According to PBEsol, the band of the wag of BH2 bonded to two Ge (one mode per cell) at the reacting site after the step BH3(g) + H* → BH2* + H2(g) (at a surface Ge atom next to Ge) on hydrogen-covered 2×1 silicon (001) surface (2.4 nm² cell) (remark: not checked against measurements; the product may have lower forms; rough, from few k-points) has an absolute IR intensity A per cell (E ∥ surface, both directions summed) of 37 km/mol.
According to rev-vdW-DF2, the band of the O-H stretch of weakly hydrogen-bonded OH bonded to Si (3 modes per cell) at the reacting site before the step O-H* + Hf(OMe)4 → O-Hf(OMe)3* + MeOH on α-cristobalite SiO2(101) surface with 4.9 single silanol groups per nm² (1.6 nm² cell) (remark: not checked against measurements) has an absolute IR intensity A per cell (E-field perpendicular to the surface) of 50 km/mol.